First-principles data

A 2D slab of SiTe (C2) (2 layers) was studied in HSE06+D3, where its cleavage energy equals 0.18 J/m².

Au5SrBa4 (P4/mmm) was studied in vdW-DF3-opt2, where its electronic DOS in a window of about ±0.2 eV centered on the Fermi energy equals 0.761 states/eV per atom.

Within r2SCAN meta-GGA, a neutral Zn vacancy in Zn4ZrY (F-43m) (24-atom cell) is found to have an average displacement of first-nearest-neighbor atoms away from the defect site of -0.014 angstrom and a maximum host-atom displacement Δr_max of 0.097 angstrom.

Within r2SCAN meta-GGA, Ga replacing Al in AlCo3Y2Ge4 (P-4m2) (1 in 4) is found to have a ⟨d_NN⟩ (dopant site, 8-fold coordination) of 2.714 angstrom.